Q: What does r2SCAN+rVV10 shifted to the HSE06 gap give for C4H4CoN2O10V4 in #11?
A: The refractive index at 589 nm is 2.61.

Q: What does r2SCAN shifted to the HSE06 gap give for AgIr2F11 in #140?
A: The refractive index at 589 nm is 0.73.

Task: estimate the r2SCAN+rVV10 shifted to the HSE06 gap result for Cs2CuAuI6 in #139.
Answer: refractive index at 589 nm 1.81

Task: estimate the r2SCAN+rVV10 shifted to the HSE06 gap result for FrCuPuSe3 in #63.
Answer: refractive index at 589 nm 2.16

Q: What does r2SCAN shifted to the HSE06 gap give for Ag2SnF7 in #15?
A: The refractive index at 589 nm is 1.33.